First-principles data

Formula & System & Method & Remark & Quadrupole coupling eQVzz/h of ⁶⁹Ga [MHz] & Net spin on the atom (in its Voronoi cell) [electrons] \\
\hline
β-gallium sesquioxide & Be_Ga, charge +1, spin 1, on the Ga site with 4 O at a mean 1.84 Å, about C1 symmetry, nucleus: Ga with 6 O at 1.91 to 2.13 Å, 4.25 Å from the atom with the most spin & r2SCAN on HSE06 geometries & a lower, rearranged state exists & 15.0 & -0.006 \\